First-principles data

hexagonal Ca1 Rh3 Zn2 (space group P6/mmm)
functional: DFT-r2SCAN
density of states at the Fermi energy: 0.83 per eV per atom

monoclinic Ca1 Rb2 Se4 Th1 (space group P2/m)
functional: r2SCAN+rVV10
stiffness coefficient c11: 65.4 GPa
stiffness coefficient c12: 19.9 GPa
stiffness coefficient c13: 22.6 GPa
stiffness coefficient c22: 72.6 GPa
stiffness coefficient c23: 23.2 GPa
stiffness coefficient c33: 61.0 GPa

CaTiTeO6 (space group P-31c)
functional: DFT-r2SCAN
modulus of elasticity in shear: 54.0 GPa
elastic modulus: 139 GPa
Poisson coefficient: 0.29
density ρ: 4.48 g/cm3
B: 99.5 GPa
Ranganathan–Ostoja-Starzewski anisotropy index: 0.92

tetragonal Co2 Pt3 Zn1 (space group P4/mmm)
functional: DFT-r2SCAN
bare Drude plasma energy: 6.35 eV
smallest eigenvalue of the unscreened plasma frequency tensor: 6.01 eV
LSPR quality factor −ε′/ε″ (λ = 633 nm): 0.15
opaque-surface solar absorptance α_sol: 34 %
visible light transmission (VLT) through a 10 nm film: 19 %
hyperbolic bandwidth: 0.00 eV

Ca2CrTaO6 (space group P21/m)
functional: r2SCAN+U shifted to the HSE06 gap
refractive index in the long-wavelength limit: 2.09
electronic dielectric constant: 4.35
real refractive index (589 nm): 2.14
Δn (long-wavelength limit): 0.038
refractive-index anisotropy at 589 nm: 0.042
νd: 29

tetragonal Rh1 Sc1 Zr2 (space group P4mm)
functional: DFT-r2SCAN
ΔHf: -0.46 eV atom⁻¹

In3Sn2GeTe6 (space group C2/m)
functional: r2SCAN+rVV10
nearest-neighbour bond length d(Ge–Te): 3.03 Å
nearest-neighbour bond length d(In–Te): 3.08 Å
nearest-neighbour bond length d(Sn–Te): 3.10 Å

PuNi3-type ThFe3 (space group R-3m)
functional: DFT-r2SCAN
stiffness coefficient c11: 182 GPa
stiffness coefficient c12: 70.7 GPa
stiffness coefficient c13: 73.7 GPa
stiffness coefficient c33: 169 GPa
stiffness coefficient c44: 40.1 GPa
stiffness coefficient c14: 9.2 GPa

tetragonal germanium phosphide
functional: DFT-r2SCAN
λ_dip (reflectance): 520 nm
dip reflectance: 46 %

monoclinic Co2 F7 Tl3 (space group C2)
functional: r2SCAN+U+rVV10
energy separation to the next valence band of the same spin: 0.00 eV

monoclinic Mn3 O16 P4 Sb1 (space group Cm)
functional: DFT-HSE06
calculated minimum direct energy gap: 0.60 eV
calculated Eg (with SOC): 0.60 eV

orthorhombic Cu1 La2 S5 Sc1 (space group Cmc21)
functional: DFT-r2SCAN
size of the Sc NMR quadrupolar coupling CQ: 14.9 MHz
highest zero-field quadrupole resonance frequency of the Sc nuclei: 3.11 MHz

rhombohedral Ca1 La2 Rh9 (space group R-3m)
functional: DFT-r2SCAN
ε2 at 3 eV excluding the intraband (Drude) term: 15
ε2 at 5 eV excluding the intraband (Drude) term: 8.1

monoclinic Ag1 As2 Au1 Rb4 (space group C2/m)
functional: r2SCAN+rVV10
ΔHf: -0.53 eV atom⁻¹

hexagonal Mg1 Sn3 Zr5 (space group P63/mcm)
functional: DFT-r2SCAN
bulk modulus: 105 GPa

monoclinic O3 Rb3 Se1 V1 (space group P21/m)
functional: DFT-r2SCAN
hole mass along the b-axis: 4.6 mₑ